{"formula": "α-Ga2O3:H (R-3c) with H_O on 2.08% of O sites, 1.3×10²¹ cm⁻³", "case": "periodic array of neutral dopants, at the undoped r2SCAN lattice, site symmetry 2", "xc": "r²SCAN", "remark": "not checked against measurements", "⟨d_NN⟩ around H [Å]": 2.127, "d_min(H–NN) [Å]": 1.830, "largest distance from H to a nearest neighbor [Å]": 2.425, "magnitude of the H off-centring from the lattice site [Å]": 0.29, "average nearest-neighbor distance of the replaced atom in the undoped crystal [Å]": 1.999}